MgFeF6 [P-1, #2] by r2SCAN+U and HSE06 -> highest infrared-active longitudinal optical mode frequency 710 1/cm